Computed values

cubic BaSi2
functional: DFT (r2SCAN)
barium 5p occupation number per atom: 6.0
centroid of the occupied Ba 5p PDOS (E_VBM = 0): -14.00 eV
silicon 3p occupation number per atom: 3.3
centroid of the occupied Si 3p PDOS (E_VBM = 0): -3.34 eV

Er2Te5O13 (space group P-1, no. 2)
functional: r2SCAN+rVV10
oxygen 2p occupation number per atom: 5.0
centroid of the occupied O 2p PDOS (E_VBM = 0): -2.72 eV

Bi3AmCe2 (space group P-3m1, no. 164)
functional: r2SCAN+rVV10
cerium 5d occupation number per atom: 1.9
cerium 4f occupation number per atom: 1.2
mean energy of the filled cerium 4f states measured from the Fermi level: -0.16 eV
americium 6d occupation number per atom: 1.9
americium 5f occupation number per atom: 6.6
mean energy of the filled americium 5f states measured from the Fermi level: -0.44 eV

GaAu2Mg3Ca2 (space group Cm, no. 8)
functional: DFT (r2SCAN)
gold 5d occupation number per atom: 9.8
mean energy of the filled gold 5d states measured from the Fermi level: -5.18 eV
gallium 4s occupation number per atom: 1.6
mean energy of the filled gallium 4s states measured from the Fermi level: -6.04 eV
gallium 4p occupation number per atom: 3.2
mean energy of the filled gallium 4p states measured from the Fermi level: -2.29 eV

TaCu6O8 (space group F222, no. 22)
functional: r2SCAN+U
copper 3d occupation number per atom: 9.3
mean energy of the filled copper 3d states measured from the Fermi level: -4.62 eV
tantalum 5d occupation number per atom: 2.2
mean energy of the filled tantalum 5d states measured from the Fermi level: -6.33 eV
oxygen 2p occupation number per atom: 5.1
mean energy of the filled oxygen 2p states measured from the Fermi level: -5.24 eV

Rb2PuO5 (space group P4/mmm)
functional: DFT (r2SCAN)
oxygen 2p occupation number per atom: 4.5
mean energy of the filled oxygen 2p states measured from the Fermi level: -2.43 eV

C20H16N4O16Yb2 (space group P-1, no. 2)
functional: r2SCAN+rVV10
nitrogen 2p occupation number per atom: 3.7
centroid of the occupied N 2p PDOS (E_VBM = 0): -5.05 eV
hydrogen 1s occupation number per atom: 0.5
centroid of the occupied H 1s PDOS (E_VBM = 0): -6.90 eV
ytterbium 5d occupation number per atom: 1.1
centroid of the occupied Yb 5d PDOS (E_VBM = 0): -4.74 eV

Ga3PtSc2YGe2 (space group Amm2, no. 38)
functional: DFT (r2SCAN)
germanium 4p occupation number per atom: 3.0
mean energy of the filled germanium 4p states measured from the Fermi level: -3.45 eV

ZrNiPt (space group Cmcm)
functional: DFT (r2SCAN)
zirconium 4d occupation number per atom: 3.0
mean energy of the filled zirconium 4d states measured from the Fermi level: -2.88 eV
nickel 3d occupation number per atom: 8.8
mean energy of the filled nickel 3d states measured from the Fermi level: -2.16 eV
platinum 5d occupation number per atom: 8.9
mean energy of the filled platinum 5d states measured from the Fermi level: -4.12 eV

natroxalate (Na2C2O4)
functional: DFT (r2SCAN)
carbon 2p occupation number per atom: 1.9
centroid of the occupied C 2p PDOS (E_VBM = 0): -6.11 eV
oxygen 2p occupation number per atom: 4.8
centroid of the occupied O 2p PDOS (E_VBM = 0): -2.93 eV

ScFe12 (space group I4/mmm)
functional: DFT (r2SCAN)
scandium 3d occupation number per atom: 1.9
mean energy of the filled scandium 3d states measured from the Fermi level: -1.84 eV
iron 3d occupation number per atom: 6.8
mean energy of the filled iron 3d states measured from the Fermi level: -2.38 eV

Pb2PuCl8 (space group C2/m)
functional: r2SCAN+rVV10
lead 6s occupation number per atom: 2.0
centroid of the occupied Pb 6s PDOS (E_VBM = 0): -5.93 eV
lead 6p occupation number per atom: 1.2
plutonium 6d occupation number per atom: 2.2
plutonium 5f occupation number per atom: 4.9
centroid of the occupied Pu 5f PDOS (E_VBM = 0): -1.20 eV